ordered Ba₀.₅Sr₂.₅SiO₅ (space group Fmm2), (001) in-plane biaxial strain of -1.2% | r²SCAN | low-frequency dielectric constant 19.9
Sc₂Se₃ (space group R3̄c) | GGA-PBEsol (remark: doubtful) | low-frequency dielectric constant 25.7
Mg₂AgInSe₄ (space group I4̄2m), (100) in-plane biaxial strain of -0.75% | r²SCAN | low-frequency dielectric constant 8.2
Ca₂SnSe₃ (space group Immm) | GGA-PBEsol (remark: doubtful) | low-frequency dielectric constant 38.9
AcAlF6 (space group R-3m), at 8 GPa | r²SCAN | low-frequency dielectric constant 8.8
NaHClBr (space group Cm), (100) in-plane biaxial strain of -0.75% | r²SCAN | low-frequency dielectric constant 6.9
Cs₂Na₃LiF₆ (space group C2) | r²SCAN | low-frequency dielectric constant 8.8
BeZnS₂ (space group I4̄2d) | GGA-PBEsol | low-frequency dielectric constant 8.3
LiYPdGe (space group F4̄3m) | GGA-PBEsol (remark: doubtful) | low-frequency dielectric constant 26.5
SrHe2TiF6 (space group Fm-3m), on the lattice of CaHe2TiF6 | DFT-LDA | low-frequency dielectric constant 6.8
CdGa2O4 (space group P-42m), +1.2% biaxial strain in the (001) plane | r2SCAN+D4 | low-frequency dielectric constant 7.5
CaMg2Al2N4 (space group Cm) | r²SCAN | low-frequency dielectric constant 15.0
VRuP (space group F4̄3m) | r²SCAN | low-frequency dielectric constant 42.4
ordered MgAl₁.₅In₀.₅Se₄ (space group R3̄m) | r²SCAN | low-frequency dielectric constant 11.7
Mg₃V₂O₈ (space group Cmce), (001) in-plane biaxial strain of -1% | GGA-PBEsol | low-frequency dielectric constant 9.2 [experiment: unstrained Mg3V2O8 (orthorhombic, Cmce): static permittivity 9.1 (ceramic, microwave frequency, sintered at 1050 C)]
8H-ZnS (space group P63mc), +1.6% biaxial strain in the (11-20) plane | GGA-PBEsol | low-frequency dielectric constant 9.2 [experiment: unstrained ZnS (sphalerite, F-43m): static permittivity 8.3 (mineral)]
Ba6Se3TeS2 (space group C2/m), -1% biaxial strain in the (001) plane | r²SCAN | low-frequency dielectric constant 13.1
moganite (SiO₂) (space group C2/c), (100) in-plane biaxial strain of +1.5% | GGA-PBEsol | low-frequency dielectric constant 4.5 [experiment: unstrained SiO2 (amorphous): static permittivity 3.9 (298 K)]
Mg₃AlGaS₆ (space group R3m) | GGA-PBEsol (remark: doubtful) | low-frequency dielectric constant 11.6
BeSe2 (space group Pa-3) | GGA-PBEsol (remark: doubtful) | low-frequency dielectric constant 25.1
YAlO₃ (space group Pnma), P = 9 GPa | GGA-PBEsol | low-frequency dielectric constant 15.5 [experiment: YAlO3 (Pnma) at ambient pressure: static permittivity 15.7 (at 10 GHz)]
Ag₂CdSiS₄ (space group I4̄2m) | GGA-PBEsol (remark: doubtful) | low-frequency dielectric constant 9.9
pyrochlore Lu₂Ti₂O₇ | r²SCAN | low-frequency dielectric constant 277.7
Sr₂ScSbO₆ (space group C2/m) | GGA-PBEsol | low-frequency dielectric constant 21.1 [experiment: Sr2ScSbO6 (tetragonal): static permittivity 12.5 (at 1 MHz)]